Computed values

- thortveitite-type In2Si2O7, Mo_In, substitution level 1/6: HSE06 substitution energy E_sub 0.48 eV
- cubic Laves phase Co2Y [Fd-3m, cubic], Ca_Y, substitution level 1/8: r2SCAN substitution energy E_sub 0.83 eV
- Ru2Sr2O7 [I41/amd, tetragonal], Cl_O (next to 4 Sr), substitution level 1/28: r2SCAN (remark: doubtful) substitution energy E_sub 1.42 eV
- AuLaSrGe [F-43m, cubic], Sb_Ge, substitution level 1/8: r2SCAN substitution energy E_sub -0.77 eV